Calculated properties

* 4H-SiC (P63mc), B on Si's site next to S on C's site, 4H polytype, charge 0, spin 1/2, on the hexagonal site of C and the hexagonal site of Si, about Cs symmetry: r2SCAN on HSE06 geometries (remark: the cell is far too small for this state; sensitive to the k-mesh) combined contribution of all boron atoms to the net spin magnetisation 0.00 electrons, combined contribution of all carbon atoms to the net spin magnetisation 0.25 electrons, combined contribution of all sulfur atoms to the net spin magnetisation 0.02 electrons, combined contribution of all silicon atoms to the net spin magnetisation 0.73 electrons
* reaction Zn(C2H5)2* → Zn(C2H5)* + C2H5* on Ir(111) precovered with 1.9 hfac per nm², 1.61 nm² cell, hfac: hexafluoroacetylacetonate: rev-vdW-DF2 (remark: further bonds break past the saddle) Zn–C distance in the transition state, breaking bond 2.48 Å, absolute value of the transition-state imaginary frequency, frozen slab 36 1/cm, q_Bader(ads) at the TS 0.47 e, ZPVE correction to the forward barrier height -0.01 eV
* O vacancy near the amorphous La2O3/amorphous SiO2 interface, depth 2.2 Å from interface 2 into amorphous La2O3, site bonded to 4 La, E_F at VBM(a-La2O3), relative to gas-phase O2 molecules: DFT (r2SCAN) (remark: one site in one model; not checked against measurements) formation energy of the defect with charge q = 0 6.53 eV
* alpha-quartz silica (P3_221), complex formed by C replacing Si and N replacing O (CSi–NO), ground-state configuration in each charge state: DD-r2SCAN (remark: not checked against measurements) charge-state transition level (-1/0) referenced to the VBM 5.89 eV, pressure coefficient of the (0/-1) transition level relative to the valence band maximum 18 meV/GPa, pressure coefficient of the depth of the (0/-1) charge transition level below the conduction band edge 111 meV/GPa
* amorphous 2:1:3 indium-gallium-zinc oxide, O atom (bonded to 4 Zn; 3.86 Å from the defect) at an O vacancy holding one H (charge +1; as H on metal; the missing O was bonded to 1 In, 1 Ga and 2 Zn; nearest metals Zn at 1.8 Å, Zn at 1.9 Å, In at 2.2 Å, Ga at 2.3 Å and Zn at 3.4 Å): DFT (r2SCAN) (remark: such values missed their lab check; a learned potential made the glass) oxygen-17 quadrupolar coupling C_Q 4.17 MHz, EFG asymmetry parameter η 0.45
* cubic La2O3 (Ia-3), interstitial Cl: DFT (r2SCAN) shortest Cl–O bond length, q = +1 1.92 Å
* formation of HCO* and OH* from HCOOH* on ruthenium (0001) precovered with C2H5 at an areal density of 4.9 × 10¹⁴ cm⁻², supercell area of 1.02 nm²: r2SCAN+rVV10//rev-vdW-DF2 (remark: not checked against measurements; the layer has a lower arrangement that the search missed; the search may have missed a lower arrangement of the layer) reaction energy with each species adsorbed separately -0.41 eV
* beta-Ga2O3 (C2/m), Mo on Ga's site, charge +1, spin 1, on the Ga site with 6 O at a mean 2.00 Å, about C1 symmetry: PBEsol on HSE06 geometries combined contribution of all gallium atoms to the net spin magnetisation 0.08 electrons, combined contribution of all molybdenum atoms to the net spin magnetisation 1.53 electrons, combined contribution of all oxygen atoms to the net spin magnetisation 0.39 electrons
* β-Si3N4(10-10) with a mixed termination of 4.5 NH2 nm⁻² and 4.5 NH nm⁻², etch step (*N)3Si(NH2) + HCl(g) → (*N)2SiCl(NH2) + *NH (HCl breaking the Si-N back bond), cell area 1.32 nm²: rev-vdW-DF2//r2SCAN+rVV10 (remark: r2SCAN+rVV10 missed its lab check on barriers; a higher saddle may lie on the way; the saddle covers only a later part of the step) transition state energy E_TS referenced to the free reactants 0.68 eV
* aqueous cleavage of the Si-As bond of SiF3-AsH2 (a cluster model of arsenic-doped silicon) by F⁻, associative attack at 1 molar etchant, with 3 more water molecules included explicitly: LC-ωPBE-D3(BJ)/SMD//B3LYP-D4 (remark: this method missed its lab check; no saddle was found, so a constrained structure stands in for it) relative Gibbs energy of TS1 (Si-F formation, 25 °C, separated reactants taken as zero) 33.3 kJ mol⁻¹
* product adduct of the vapor-phase abstraction step CrO2Cl2 + CH3 → CrO2Cl + CH3Cl, multiplicity = 2: ωB97X-D3(BJ) S − ΣS(free reactants) at 298 K, 1 bar -124.1 J/(mol K), q_Hirshfeld (first reactant fragment) -0.22 e, sum of atomic spin populations over the first reactant 0.99
* Cu (Fm-3m), cleavage through a sheet of S on Cu sites in the (111) plane, 18.09 S per nm² or 1 per primitive cell of the plane, neutral cell, cut between atomic planes 2.06 Å apart, with S in the crystal before cleaving: DFT (r2SCAN) partial charge on sulfur from Bader analysis -0.24 e, shortest S-Cu interatomic distance 2.417 Å